Computed values

orthorhombic GeSiO4 in Cmmm, at 4 GPa
functional: HSEsol
calculated min. direct gap: 5.388 eV

orthorhombic Y2AlN3 in Immm, +2.4% biaxial strain in the (010) plane
functional: optB86b-vdW
calculated min. direct gap: 1.162 eV

trigonal Al3PAs2 in P3m1
functional: HSE
calculated min. direct gap: 3.052 eV

orthorhombic Ag2HgGeSe2Te2 in Fmm2, +3% uniaxial strain along [100]
functional: sX-LDA
calculated min. direct gap: 0.231 eV

kesterite CdAg2SnS4
functional: GGA-PBEsol
calculated min. direct gap: 0.243 eV

theta-aluminum oxide, +0.8% uniaxial strain along [100]
functional: HSE
calculated min. direct gap: 6.849 eV
observed: unstrained Al2O3 (α, R-3c): band gap = 8.8 eV (direct)

trigonal magnesium antimonide (Mg3Sb2) in P-3m1, +1% uniaxial strain along [0001]
functional: HSE
calculated min. direct gap: 1.769 eV

CaSnO2 in Pmmn
functional: DD-r2SCANH
calculated min. direct gap: 1.468 eV

2H-tungsten diselenide in P6_3/mmc, at 1 GPa
functional: mTASK
calculated min. direct gap: 1.731 eV
observed: WSe2 (2H, P63/mmc) at ambient pressure: smallest direct gap = 1.71 eV (77 K, A exciton transition energy, exciton binding not added)

chalcopyrite GaAlAs2
functional: revM06
calculated min. direct gap: 3.318 eV

two-layer pseudowollastonite (calcium metasilicate), +2.4% uniaxial strain along [001]
functional: GGA-PBEsol
calculated min. direct gap: 4.685 eV

tetragonal CdAc2O4 in I4/mmm
functional: N12
calculated min. direct gap: 3.064 eV

orthorhombic palladium tetrafluoride (PdF4) in Fdd2, +1.6% biaxial strain in the (001) plane
functional: HSE
calculated min. direct gap: 2.954 eV

monoclinic zirconium molybdate in C2/c, -2.4% uniaxial strain along [010], other dimensions held
functional: GGA-PBEsol
calculated min. direct gap: 3.011 eV

Na2PbSnCl6 in R3, -3% uniaxial strain along [0001], other dimensions held
functional: PBE0
calculated min. direct gap: 5.131 eV

orthorhombic Cu2HgGeSe2Te2 in Fmm2
functional: HSE
remark: doubtful
calculated min. direct gap: 0.370 eV